Simulation summary

Co3Ru(11-20) surface [P-6m2], 7.7 Å thick; DFT (PBEsol); average DOS within approximately ±0.2 eV of the Fermi level 1.272 states/eV per atom; near-E_F spin polarization -27.57 %; largest atomic spin magnetic moment 1.896 μ_B
Zr3AlCN [P-3m1], Ta substituting for Zr (next to 3 C), 1 in 18; DFT (PBEsol); average DOS within approximately ±0.4 eV of the Fermi level 0.379 states/eV per atom